{"compound": "Bi1 Ge2 Sb2 Sc1 Te8", "space_group": "R3m, rhombohedral", "method": "PET-OMat-S (machine-learned potential)", "remark": "doubtful: it includes the strain energy of another functional's geometry", "energy of mixing from GeBiSbTe4 and GeScSbTe4 in the R3m structure [meV/atom]": 4.909}